Calculated properties

Calculations on Al4SeS3Cl4 [P1] with revTPSS (remark: doubtful: it includes the strain energy of another functional's geometry) yield a formation energy referenced to the C2/m phases of AlSCl and AlSeCl of 1.242 meV atom⁻¹.